| Formula | Space group | Case | Theory | Result |
|---|---|---|---|---|
| rock-salt LuTe | Fm-3m | - | r2SCAN+rVV10 | calculated energy gap 0.0 eV |
| hexagonal Sr₃V₃Mo₄S₁₄F₃ | P-6 | - | r²SCAN | ΔEf -1.7 eV per atom |
| monoclinic Cu₃SnP₇ | P2₁/m | temperature: 300 | r²SCAN | c-axis phonon thermal conductivity κph at room temperature (Boltzmann transport equation, r²SCAN meta-GGA) 2.66 W/mK |
| monoclinic Tl₅V₃O₁₂ | C2/c | - | r2SCAN+U | G-modulus 26 GPa; modulus of elasticity 70 GPa |
| monoclinic BaFeN₂ | C2/c | - | r²SCAN | bulk modulus B 69 GPa |
| monoclinic Au₃NbTe₄ | P2 | - | HSE | calculated energy gap 0.0 eV |
| monoclinic CsRb₄SnP₃ | P2₁/c | - | r2SCAN+rVV10 | V/N 34 Å³ per atom |
| trigonal Mg₁₂SeS₂₂ | P3 | temperature: 300 | Boltzmann equation in the hybrid HSE06 | κl,avg (HSE06, T = 300 K) 2.31 W/mK; HSE06-BTE phonon thermal conductivity at room temperature, minimised over all directions 1.98 W/mK; HSE06 Boltzmann-transport lattice thermal conductivity anisotropy (highest/lowest direction) at room temperature 1.24; average phonon broadening relative to mode frequency at room temperature from the BTE with the HSE06 hybrid functional 2.09 %; relative coherence contribution to the lattice thermal conductivity at room temperature (BTE, HSE06) 27.19 % |